Computed values

Task: estimate the PBEsol result for a platinum dopant on a copper site (PtCu) in stannite CdCu₂GeTe₄ (1 of 8 replaced).
Answer: substitution energy E_sub 0.45 eV

Q: What does PBEsol give for Li substituting for Pd in Sr2PdSn3 in Fmmm (1 in 4)?
A: The substitution energy E_sub is 0.42 eV.

Task: estimate the rev-vdW-DF2 result for a mercury dopant on a zinc site (Hg_Zn) (site 2 of 2) in alpha-V₂Zn₃O₈ (1 of 6 replaced) (remark: doubtful: it includes the strain energy of another functional's geometry).
Answer: substitution energy E_sub 3.09 eV

Q: What does r2SCAN give for As substituting for S (site 4 of 4) in WVS2Se2 in P1 (1 in 8) (remark: doubtful: it includes the strain energy of another functional's geometry)?
A: The substitution energy E_sub is 1.97 eV.

Task: estimate the PBEsol result for Ru substituting for Co in CoPtGe2 in P21/m (1 in 8).
Answer: substitution energy E_sub 0.23 eV

Q: What does r2SCAN give for a gold dopant on a silver site (AuAg) in SnGa₆Ag in P4/mmm (1 of 4 replaced)?
A: The substitution energy E_sub is -0.30 eV.

Q: What does BEEF-vdW give for a carbon dopant on a nitrogen site (CN) (site 2 of 2) in B₅N₄P in Imm2 (1 of 20 replaced) (remark: doubtful: it includes the strain energy of another functional's geometry)?
A: The substitution energy E_sub is 1.44 eV.

Q: What does r2SCAN give for a boron dopant on a carbon site (BC) (site 4 of 4) in NbTa₃Ti₄C₈ in P1̄ (1 of 16 replaced)?
A: The substitution energy E_sub is 0.59 eV.

Q: What does PBEsol give for a sodium dopant on a lithium site (NaLi) in Sr₂LiSiO₄F in P2₁/m (1 of 4 replaced)?
A: The substitution energy E_sub is 0.93 eV.

Task: estimate the PET-OMAD-S (machine-learned potential) result for a gallium dopant on an aluminum site (GaAl) in AlPd₂ScSr in I4̄m2 (1 of 5 replaced).
Answer: substitution energy E_sub -0.05 eV

Q: What does r2SCAN+SOC give for a zirconium dopant on a scandium site (ZrSc) in PtRh₂Sc in P4/mmm (1 of 8 replaced) (remark: doubtful: it includes the strain energy of another functional's geometry)?
A: The substitution energy E_sub is -0.29 eV.

Task: estimate the LDA result for a boron dopant on a silicon site (BSi) (site 1 of 4) in Ge₂Si₂C in Imm2 (1 of 20 replaced) (remark: doubtful: it includes the strain energy of another functional's geometry).
Answer: substitution energy E_sub -0.58 eV